Calculated properties

formula & case & method & remark & result \\
\hline
clean Ru(0001) & surface Ru atom (bonded to 9 Ru, and to N and Al of the adsorbate; 0.1 Å above the adsorbate-free surface's top heavy atom; one of 3 alike) beside intact adsorbed Al(NMe2)3, adsorbate coverage of 0.99 per nm² & PBEsol ΔSCF on r²SCAN+rVV10 geometries & its lab check passed, but had no case like this & ruthenium 3d5/2 electron binding energy below the Fermi level after calibration against a single experimental peak 279.80 eV; Ru 3d5/2 BE shift from the substrate signal -0.19 eV \\
bare, unpassivated (110) RuAl & surface Ru atom (bonded to 6 Al and 4 Ru, and to Ti of the adsorbate; 0.1 Å below the adsorbate-free surface's top heavy atom) beside intact adsorbed Ti(OMe)4, adsorbate coverage of 1.00 per nm² & PBEsol ΔSCF on r²SCAN+rVV10 geometries & its lab check passed, but had no case like this; its calibration, in a metal, may not carry over & ruthenium 3d5/2 electron binding energy below the Fermi level after calibration against a single experimental peak 278.81 eV \\